Computed values

With r²SCAN+rVV10, we obtain for an F atom (bonded to 2 Ga of the surface) of reacted ClF3 (split into Cl (on As), F (on As) and 2 × F (on Ga)) on clean GaAs(110) surface (surface coverage 0.74 nm⁻²) (remark: other products may be lower) a shortest bond length F-Ga (to the surface) of 1.94 Å, a longest bond length F-Ga (to the surface) of 2.01 Å and a height above the adsorbate-free surface's top heavy atom of -1.1 Å.